Task: estimate the r2SCAN meta-GGA result for ordered Ba0.5Sr0.5Sn0.75Si1.25 (space group Cm) ((001) plane strained biaxially by -3%).
Answer: calculated band gap 0.00 eV

Task: estimate the HSEsol result for InAlGa2N3P (space group Pm) ((001) plane strained biaxially by -2%).
Answer: calculated band gap 0.49 eV

Task: estimate the DFT-LDA result for CoCu2Al (space group R-3m).
Answer: calculated band gap 0.00 eV

Task: estimate the HSE03 result for ordered Hf0.5Ti0.5VO4 (space group Pm) ((010) plane strained biaxially by +2.4%).
Answer: calculated band gap 2.17 eV